DFT results

When CdGa2Te2Se2 [C2] is calculated with HSE06 hybrid DFT, the ⟨dNN⟩ (Ga site, 4-fold coordination) is 2.533 angstrom.
When monoclinic ordered AgGaTe₀.₅Se₁.₅ [C2] is calculated with HSE06 hybrid DFT, the ⟨dNN⟩ (Ga site, 4-fold coordination) is 2.480 angstrom.